compound	symmetry	method	ΔHf [eV atom⁻¹]	expt.
SrPa2B2O8	R-3m, no. 166	r2SCAN+rVV10	-3.22	-
Nb2C (diniobium carbide)	P-3m1, no. 164	DFT-PBEsol	-0.54	Nb2C (α, orthorhombic): formation enthalpy -186.3 kJ/mol
(NO)(CO2)(BF4)	P21/m, no. 11	r2SCAN+rVV10	-1.84	-
CsGaBi2Sb2	Pnma, no. 62	r2SCAN+rVV10	-0.30	-
Ti3B2N2	R-3m, no. 166	DFT-r2SCAN	-1.56	-
GeSi2N4	P21/m	DFT-r2SCAN	-0.89	-
Fe3Pd	Pm-3n	DFT-r2SCAN	-0.01	-
NaSr2Nb5O10	Pmc21, no. 26	DFT-r2SCAN	-2.78	-
KYMg2S4	P-3m1, no. 164	DFT-r2SCAN	-1.89	-
Cu2BN	R3m	DFT-r2SCAN	-0.45	-
AgUS3	R3c	DFT-r2SCAN	-1.10	-
LiPd2Be15	P-6m2, no. 187	DFT-r2SCAN	-0.18	-